Calculated properties

According to hybrid DFT (HSE06), oxygen vacancy with incorporated nitrogen near the interface between amorphous Al<sub>2</sub>O<sub>3</sub> and the amorphous InGa<sub>3</sub>Zn<sub>2</sub>O<sub>8</sub> beneath it (at a depth of 1.2 Å in amorphous Al<sub>2</sub>O<sub>3</sub> from interface 1) (remark: one site in one model; this method missed its lab check) has an A<sub>iso</sub>(14N) of the atom with the highest spin population, q = +3 of 31.0 MHz.
At the hybrid DFT (HSE06) level, a near-interfacial (V_O + NH) defect in a-SiO<sub>2</sub>/a-InGaZnO<sub>4</sub> heterostructure model 2 (at a depth of 1.7 Å in amorphous SiO<sub>2</sub> from interface 1) (remark: one site in one model; the passivant doesn't stay bonded at the defect; this method missed its lab check) shows an A<sub>iso</sub>(14N) of the atom with the highest spin population, q = +3 of 36.3 MHz.
At the hybrid DFT (HSE06) level, an O vacancy with added N near the interface of monoclinic HfO2(001) on amorphous SiO2 (distance to interface 1 = 0.2 Å, in m-HfO<sub>2</sub>) (remark: one site in one model; this method missed its lab check) shows an A<sub>iso</sub>(14N) of the atom with the highest spin population, q = +2 of 32.5 MHz.
According to hybrid DFT (HSE06), an O vacancy with added N near the interface of amorphous Al2O3 on amorphous InGaZn4O7 (0.2 Å into the amorphous InGaZn4O7 from interface 2) (remark: one site in one model; this method missed its lab check) has an A<sub>iso</sub>(14N) of the atom with the highest spin population, q = +2 of 39.7 MHz.
At the hybrid DFT (HSE06) level, oxygen vacancy with incorporated nitrogen near the interface between amorphous Al<sub>2</sub>O<sub>3</sub> and the amorphous InGaZnO<sub>4</sub> beneath it (at a depth of 1.6 Å in amorphous InGaZnO<sub>4</sub> from interface 2) (remark: one site in one model; this method missed its lab check) shows an A<sub>iso</sub>(14N) of the atom with the highest spin population, q = +3 of 21.4 MHz.
According to hybrid DFT (HSE06), interstitial H near the interface of Si<sub>3</sub>N<sub>4</sub> with Al<sub>0.25</sub>Ga<sub>0.75</sub>N of either polarity (5.4 Å deep in a-Si<sub>3</sub>N<sub>4</sub> from interface 2 with the (000-1) N face of Al<sub>0.25</sub>Ga<sub>0.75</sub>N, coordination 1 N (q = +1), 1 Si (q = -1)) (remark: one site in one model; this method missed its lab check) has an A<sub>iso</sub>(14N) of the atom with the highest spin population, q = 0 of 27.0 MHz.
At the hybrid DFT (HSE06) level, an N dangling bond (backed by three Ga) near the interface of SiO2 on GaN(1-100) (1.0 Å into the GaN from interface 1) (remark: one site in one model; this method missed its lab check) shows an A<sub>iso</sub>(14N) of the atom with the highest spin population, q = 0 of 34.9 MHz.
At the hybrid DFT (HSE06) level, an O vacancy with added N near the interface of amorphous HfO2 on amorphous In3GaZn2O8 (0.5 Å into the amorphous In3GaZn2O8 from interface 1) (remark: one site in one model; this method missed its lab check) shows an A<sub>iso</sub>(14N) of the atom with the highest spin population, q = +2 of 22.7 MHz.